Within r2SCAN0, Cd3ZnS2Te2 (P3m1, trigonal) (at 6 gigapascals) is found to have a theoretical bandgap of 1.97 eV.
Be2Zn3CdS4Te2 (P1) was studied in PET-MAD-S 1.6+D3(BJ) (machine-learned potential), where its θD from elastic constants equals 321.3 K.